{"formula": "UH12C8O6", "sg": "#2", "case": "holes in the valence band", "xc": "HSE06 + SOC", "Seebeck coefficient at 900 K and a carrier concentration of 1e+18 cm⁻³ [μV/K]": 771, "Seebeck coefficient at 900 K and a carrier concentration of 1e+19 cm⁻³ [μV/K]": 572, "Seebeck coefficient at 900 K and a carrier concentration of 1e+20 cm⁻³ [μV/K]": 374, "Seebeck coefficient at 900 K and a carrier concentration of 1e+21 cm⁻³ [μV/K]": 172}
{"formula": "perovskite cesium cadmium fluoride", "case": "holes in the valence band", "xc": "HSE06 + SOC", "Seebeck coefficient at 900 K and a carrier concentration of 1e+18 cm⁻³ [μV/K]": 784, "Seebeck coefficient at 900 K and a carrier concentration of 1e+19 cm⁻³ [μV/K]": 586, "Seebeck coefficient at 900 K and a carrier concentration of 1e+20 cm⁻³ [μV/K]": 387, "Seebeck coefficient at 900 K and a carrier concentration of 1e+21 cm⁻³ [μV/K]": 188}
{"formula": "Ba6Sc2W3O18", "sg": "R-3m", "case": "electrons", "xc": "r2SCAN + SOC", "Seebeck coefficient at 900 K and a carrier concentration of 1e+18 cm⁻³ [μV/K]": -779, "Seebeck coefficient at 900 K and a carrier concentration of 1e+19 cm⁻³ [μV/K]": -581, "Seebeck coefficient at 900 K and a carrier concentration of 1e+20 cm⁻³ [μV/K]": -382, "Seebeck coefficient at 900 K and a carrier concentration of 1e+21 cm⁻³ [μV/K]": -177}
{"formula": "AlSc3O6", "sg": "#148", "case": "holes in the valence band", "xc": "HSE06 + SOC", "Seebeck coefficient at 900 K and a carrier concentration of 1e+18 cm⁻³ [μV/K]": 842, "Seebeck coefficient at 900 K and a carrier concentration of 1e+19 cm⁻³ [μV/K]": 644, "Seebeck coefficient at 900 K and a carrier concentration of 1e+20 cm⁻³ [μV/K]": 446, "Seebeck coefficient at 900 K and a carrier concentration of 1e+21 cm⁻³ [μV/K]": 248}
{"formula": "Ga4InAgTe8", "sg": "#5", "case": "holes in the valence band", "xc": "r2SCAN + SOC", "remark": "The undoped crystal's own electrons and holes change the coefficient by 10 μV/K or more up to 10¹⁸ per cm³ at 600 K and up to 10¹⁹ at 900 K, and the second set's often at heavier doping and lower temperature too. Those values, of which some even have their sign reversed, hang on the gap, and on giving electrons and holes the same relaxation time. r2SCAN usually makes a gap too narrow. HSE06 gives these bands a gap of 0.75 eV", "Seebeck coefficient at 900 K and a carrier concentration of 1e+18 cm⁻³ [μV/K]": -146, "Seebeck coefficient at 900 K and a carrier concentration of 1e+19 cm⁻³ [μV/K]": 223, "Seebeck coefficient at 900 K and a carrier concentration of 1e+20 cm⁻³ [μV/K]": 252, "Seebeck coefficient at 900 K and a carrier concentration of 1e+21 cm⁻³ [μV/K]": 85}
{"formula": "AlHg2CuS4", "sg": "#82", "case": "holes in the valence band", "xc": "HSE06 + SOC", "Seebeck coefficient at 900 K and a carrier concentration of 1e+18 cm⁻³ [μV/K]": 768, "Seebeck coefficient at 900 K and a carrier concentration of 1e+19 cm⁻³ [μV/K]": 572, "Seebeck coefficient at 900 K and a carrier concentration of 1e+20 cm⁻³ [μV/K]": 375, "Seebeck coefficient at 900 K and a carrier concentration of 1e+21 cm⁻³ [μV/K]": 187}
{"formula": "BiSrBS4", "sg": "#12", "case": "electron carriers", "xc": "r2SCAN + SOC", "Seebeck coefficient at 900 K and a carrier concentration of 1e+18 cm⁻³ [μV/K]": -729, "Seebeck coefficient at 900 K and a carrier concentration of 1e+19 cm⁻³ [μV/K]": -531, "Seebeck coefficient at 900 K and a carrier concentration of 1e+20 cm⁻³ [μV/K]": -333, "Seebeck coefficient at 900 K and a carrier concentration of 1e+21 cm⁻³ [μV/K]": -140}
{"formula": "Al4BaS7", "sg": "#31", "case": "electron carriers", "xc": "r2SCAN + SOC", "Seebeck coefficient at 900 K and a carrier concentration of 1e+18 cm⁻³ [μV/K]": -625, "Seebeck coefficient at 900 K and a carrier concentration of 1e+19 cm⁻³ [μV/K]": -428, "Seebeck coefficient at 900 K and a carrier concentration of 1e+20 cm⁻³ [μV/K]": -244, "Seebeck coefficient at 900 K and a carrier concentration of 1e+21 cm⁻³ [μV/K]": -106}
{"formula": "SrAgAlF6", "sg": "P-31c", "case": "holes", "xc": "HSE06 + SOC", "remark": "The holes are so heavy that they may hop rather than move in bands, which the calculation assumes", "Seebeck coefficient at 900 K and a carrier concentration of 1e+18 cm⁻³ [μV/K]": 888, "Seebeck coefficient at 900 K and a carrier concentration of 1e+19 cm⁻³ [μV/K]": 689, "Seebeck coefficient at 900 K and a carrier concentration of 1e+20 cm⁻³ [μV/K]": 491, "Seebeck coefficient at 900 K and a carrier concentration of 1e+21 cm⁻³ [μV/K]": 291}
{"formula": "PtLi2H2", "sg": "#71", "case": "electron carriers", "xc": "HSE06 + SOC", "Seebeck coefficient at 900 K and a carrier concentration of 1e+18 cm⁻³ [μV/K]": 15, "Seebeck coefficient at 900 K and a carrier concentration of 1e+19 cm⁻³ [μV/K]": 15, "Seebeck coefficient at 900 K and a carrier concentration of 1e+20 cm⁻³ [μV/K]": 15, "Seebeck coefficient at 900 K and a carrier concentration of 1e+21 cm⁻³ [μV/K]": 13}
{"formula": "SnTi9O20", "sg": "#12", "case": "electron carriers", "xc": "HSE06 + SOC", "Seebeck coefficient at 900 K and a carrier concentration of 1e+18 cm⁻³ [μV/K]": -820, "Seebeck coefficient at 900 K and a carrier concentration of 1e+19 cm⁻³ [μV/K]": -622, "Seebeck coefficient at 900 K and a carrier concentration of 1e+20 cm⁻³ [μV/K]": -423, "Seebeck coefficient at 900 K and a carrier concentration of 1e+21 cm⁻³ [μV/K]": -225}
{"formula": "Ba3Te2O9", "sg": "#194", "case": "holes in the valence band", "xc": "HSE06 + SOC", "Seebeck coefficient at 900 K and a carrier concentration of 1e+18 cm⁻³ [μV/K]": 810, "Seebeck coefficient at 900 K and a carrier concentration of 1e+19 cm⁻³ [μV/K]": 612, "Seebeck coefficient at 900 K and a carrier concentration of 1e+20 cm⁻³ [μV/K]": 414, "Seebeck coefficient at 900 K and a carrier concentration of 1e+21 cm⁻³ [μV/K]": 221}
{"formula": "cadmium indium sulfide", "sg": "#227", "case": "holes in the valence band", "xc": "HSE06 + SOC", "Seebeck coefficient at 900 K and a carrier concentration of 1e+18 cm⁻³ [μV/K]": 827, "Seebeck coefficient at 900 K and a carrier concentration of 1e+19 cm⁻³ [μV/K]": 629, "Seebeck coefficient at 900 K and a carrier concentration of 1e+20 cm⁻³ [μV/K]": 431, "Seebeck coefficient at 900 K and a carrier concentration of 1e+21 cm⁻³ [μV/K]": 234}
{"formula": "GaAuHf", "sg": "#187", "case": "electron carriers", "xc": "HSE06 + SOC", "Seebeck coefficient at 900 K and a carrier concentration of 1e+18 cm⁻³ [μV/K]": -14, "Seebeck coefficient at 900 K and a carrier concentration of 1e+19 cm⁻³ [μV/K]": -14, "Seebeck coefficient at 900 K and a carrier concentration of 1e+20 cm⁻³ [μV/K]": -15, "Seebeck coefficient at 900 K and a carrier concentration of 1e+21 cm⁻³ [μV/K]": -21}
{"formula": "BiLa3O3", "sg": "#12", "case": "holes in the valence band", "xc": "HSE06 + SOC", "Seebeck coefficient at 900 K and a carrier concentration of 1e+18 cm⁻³ [μV/K]": 520, "Seebeck coefficient at 900 K and a carrier concentration of 1e+19 cm⁻³ [μV/K]": 449, "Seebeck coefficient at 900 K and a carrier concentration of 1e+20 cm⁻³ [μV/K]": 259, "Seebeck coefficient at 900 K and a carrier concentration of 1e+21 cm⁻³ [μV/K]": 76}
{"formula": "Ag2SiTe2Se", "sg": "#36", "case": "holes in the valence band", "xc": "HSE06 + SOC", "Seebeck coefficient at 900 K and a carrier concentration of 1e+18 cm⁻³ [μV/K]": 634, "Seebeck coefficient at 900 K and a carrier concentration of 1e+19 cm⁻³ [μV/K]": 462, "Seebeck coefficient at 900 K and a carrier concentration of 1e+20 cm⁻³ [μV/K]": 270, "Seebeck coefficient at 900 K and a carrier concentration of 1e+21 cm⁻³ [μV/K]": 111}
{"formula": "barium metavanadate", "sg": "#21", "case": "electron carriers", "xc": "r2SCAN + SOC", "Seebeck coefficient at 900 K and a carrier concentration of 1e+18 cm⁻³ [μV/K]": -780, "Seebeck coefficient at 900 K and a carrier concentration of 1e+19 cm⁻³ [μV/K]": -582, "Seebeck coefficient at 900 K and a carrier concentration of 1e+20 cm⁻³ [μV/K]": -383, "Seebeck coefficient at 900 K and a carrier concentration of 1e+21 cm⁻³ [μV/K]": -181}
{"formula": "AgAsSe3F6", "sg": "#12", "case": "holes in the valence band", "xc": "r2SCAN + SOC", "Seebeck coefficient at 900 K and a carrier concentration of 1e+18 cm⁻³ [μV/K]": 789, "Seebeck coefficient at 900 K and a carrier concentration of 1e+19 cm⁻³ [μV/K]": 591, "Seebeck coefficient at 900 K and a carrier concentration of 1e+20 cm⁻³ [μV/K]": 393, "Seebeck coefficient at 900 K and a carrier concentration of 1e+21 cm⁻³ [μV/K]": 200}
{"formula": "AlAsS3", "sg": "#12", "case": "holes in the valence band", "xc": "r2SCAN + SOC", "remark": "The undoped crystal's own electrons and holes change the coefficient by 10 μV/K or more up to 10¹⁸ per cm³ at 900 K, and the second set's often at heavier doping and lower temperature too. Those values hang on the gap, and on giving electrons and holes the same relaxation time. r2SCAN usually makes a gap too narrow. HSE06 gives these bands a gap of 1.98 eV", "Seebeck coefficient at 900 K and a carrier concentration of 1e+18 cm⁻³ [μV/K]": 727, "Seebeck coefficient at 900 K and a carrier concentration of 1e+19 cm⁻³ [μV/K]": 548, "Seebeck coefficient at 900 K and a carrier concentration of 1e+20 cm⁻³ [μV/K]": 350, "Seebeck coefficient at 900 K and a carrier concentration of 1e+21 cm⁻³ [μV/K]": 154}
{"formula": "yttrium scandate", "sg": "#194", "case": "holes in the valence band", "xc": "r2SCAN + SOC", "Seebeck coefficient at 900 K and a carrier concentration of 1e+18 cm⁻³ [μV/K]": 826, "Seebeck coefficient at 900 K and a carrier concentration of 1e+19 cm⁻³ [μV/K]": 628, "Seebeck coefficient at 900 K and a carrier concentration of 1e+20 cm⁻³ [μV/K]": 430, "Seebeck coefficient at 900 K and a carrier concentration of 1e+21 cm⁻³ [μV/K]": 240}
{"formula": "thallium gallium diselenide", "sg": "#140", "case": "holes in the valence band", "xc": "r2SCAN + SOC", "remark": "The undoped crystal's own electrons and holes change the coefficient by 10 μV/K or more up to 10¹⁸ per cm³ at 600 K and up to 10¹⁹ at 900 K, and the second set's often at heavier doping and lower temperature too. Those values hang on the gap, and on giving electrons and holes the same relaxation time. r2SCAN usually makes a gap too narrow. HSE06 gives these bands a gap of 0.73 eV", "Seebeck coefficient at 900 K and a carrier concentration of 1e+18 cm⁻³ [μV/K]": 13, "Seebeck coefficient at 900 K and a carrier concentration of 1e+19 cm⁻³ [μV/K]": 355, "Seebeck coefficient at 900 K and a carrier concentration of 1e+20 cm⁻³ [μV/K]": 222, "Seebeck coefficient at 900 K and a carrier concentration of 1e+21 cm⁻³ [μV/K]": 69}
{"formula": "NbCu2KS4", "sg": "#40", "case": "electron carriers", "xc": "HSE06 + SOC", "Seebeck coefficient at 900 K and a carrier concentration of 1e+18 cm⁻³ [μV/K]": -780, "Seebeck coefficient at 900 K and a carrier concentration of 1e+19 cm⁻³ [μV/K]": -581, "Seebeck coefficient at 900 K and a carrier concentration of 1e+20 cm⁻³ [μV/K]": -382, "Seebeck coefficient at 900 K and a carrier concentration of 1e+21 cm⁻³ [μV/K]": -182}
{"formula": "chalcopyrite GaAlAs2", "sg": "I-42d", "case": "holes", "xc": "HSE06 + SOC", "Seebeck coefficient at 900 K and a carrier concentration of 1e+18 cm⁻³ [μV/K]": 646, "Seebeck coefficient at 900 K and a carrier concentration of 1e+19 cm⁻³ [μV/K]": 449, "Seebeck coefficient at 900 K and a carrier concentration of 1e+20 cm⁻³ [μV/K]": 261, "Seebeck coefficient at 900 K and a carrier concentration of 1e+21 cm⁻³ [μV/K]": 117}
{"formula": "cadmium sulfide", "sg": "#160", "case": "electron carriers", "xc": "HSE06 + SOC", "Seebeck coefficient at 900 K and a carrier concentration of 1e+18 cm⁻³ [μV/K]": -418, "Seebeck coefficient at 900 K and a carrier concentration of 1e+20 cm⁻³ [μV/K]": -80}